Simulation summary

Compound & Space group & Case & Method & Remark & net magnetization [μ_B/atom] \\
\hline
triclinic Sn$_2$VBaF$_8$ & P$\bar{1}$ & (110) surface, 10.4 Å slab & DFT (r2SCAN) & doubtful: the k-mesh, or the interpolation on it, may be too coarse & 0.21 \\